First-principles data

We ran transition-state theory on optB88-vdW//r2SCAN+rVV10 (no better than guessing on published processes) on the initial uptake of bis(diethylamino)silane with no inhibitor on bare Cu(111) versus methylated amorphous SiO2 (a model of SiOCH), with 2.8 Si-CH3 and 1.4 OH per nm² (precursor at 10 Pa) (remark: r2SCAN+rVV10 missed its lab check on sticking probabilities; first steps on ideal surfaces, not a film's selectivity; one patch of a glass that a learned potential made; the slab may have a lower form; this approach missed its lab check on selectivity; uptake on Cu(111) may be too high; uptake on SiOCH may be too high) and found that its log10 of the uptake rate on Cu(111) over that on SiOCH (150 °C) is 0.0, its log10 of the uptake rate on Cu(111) over that on SiOCH (250 °C) is 0.5 and its log10 of the uptake rate on Cu(111) over that on SiOCH (350 °C) is 1.5.